Simulation summary

hybrid DFT (HSE06) run on monoclinic zirconium(IV) oxide, Al interstitial defect (Al(i)) (remark: a lower state may be missing; a further charge may be stable; this method missed its lab check) finished: highest stable charge q = 3 e, lowest stable net charge = 0.00 e